[r²SCAN] CaYSe2 (P4/mmm), S substituting for Se (next to 4 Ca and 2 Y), 5% S: lattice constant a = 4.107 Å, lattice constant c = 5.814 Å, mean distance from the doped site to its 6 nearest neighbours = 2.841 Å, change in volume per atom = -0.594 %
[r²SCAN+rVV10] Ta2W2S3Se5 (#156), neutral V_{S} (site 2 of 3), 36-atom cell: density of states within about 0.4 eV of the Fermi level = 0.352 states/eV per atom
[r²SCAN+rVV10+SOC] VTaC2 (#99), neutral antisite vanadium on the Ta sublattice (site 2 of 3), 48-atom cell: density of states within about 0.4 eV of the Fermi level = 0.440 states/eV per atom
[revTPSS] RuPd3Si2Ge2 (#6) (remark: doubtful: it includes the strain energy of another functional's geometry): formation energy = -0.54 eV per atom
[MACE-MPA-0 (machine-learned potential)] Rh10GeAs4 (C2/m), Ag substituting for Rh (site 4 of 5), 1 in 30: substitution energy = 1.33 eV
[r²SCAN] PtCuAl(11-20) surface (#164), 4.2 Å film: surface energy = 1.54 J/m²
[TM] Pd8Sn (I4/mmm), (110) surface, 17.6 Å film: density of states within about 0.2 eV of the Fermi level = 1.111 states/eV per atom
[BEEF-vdW] CaCu2O3 (Pmmn), Au substituting for Cu, 1 in 16 (remark: doubtful: it includes the strain energy of another functional's geometry): substitution energy = 1.24 eV
[r²SCAN+SOC] La14InSn (P4/mmm), neutral La vacancy (site 5 of 5), 32-atom cell, from the pure elements (remark: doubtful: it includes the strain energy of another functional's geometry): formation energy = 1.17 eV
[HSE06] Y4PtIn3(110) surface (#123), 7.5 Å film: work function = 3.63 eV
[PBEsol] K2NaInP2 (#15), Se_{P}, 1 in 8: substitution energy = -0.58 eV
[r²SCAN] In4AlAs3Sb2(11-20) surface (#160), 8.7 Å film: electron affinity = 3.84 eV
[PET-OMAD-S (machine-learned potential)] In5AlP4Sb2 (#6): formation energy = -0.15 eV per atom
[r²SCAN] K2PbHfSe4 (#10), neutral Se_{i}, 32-atom cell: largest shift of a host atom = 1.232 Å
[HSE06] Sc4TiN4 (#87): density of states within about 0.4 eV of the Fermi level = 0.356 states/eV per atom
[GAM] Mg7In2(10-10) surface (#162), 9.5 Å film: work function = 3.58 eV
[optPBE-vdW] PtPdTe2Se2 (#7), neutral V_{Pt}, 24-atom cell, from the pure elements (remark: doubtful: it includes the strain energy of another functional's geometry): formation energy = 0.59 eV
[SevenNet-0 (machine-learned potential)] Cd2Sn2PSb3 (#5): formation energy = -0.05 eV per atom
[WC] Sc2InGaO6 (#148) (remark: doubtful): hole mass (harmonic mean over directions) = 2.501 m_e
[HSE06] CsCo2Se2 (#139), Zn_{Co}, 25% Zn: net spin moment of the cell = 7 μB, largest spin moment on one atom = 2.289 μB
[PET-MAD-S 1.6 (machine-learned potential)] BaPdSn (#198), neutral Sn_{i}, 24-atom cell, from the pure elements: formation energy = 0.81 eV
[AM05] MnAu2Zn, (110) film, about 9 Å thick, with Pt for the outermost Au: net magnetic moment = 1.06 μB per atom
[HSE06] PbCd2SeTe2(010) surface (#8), 9.0 Å film: calculated band gap = 2.03 eV
[MACE-MPA-0 (machine-learned potential)] Co2PdNi2 (#139): lowest optical phonon at the zone centre (negative if imaginary) = 105.2 cm⁻¹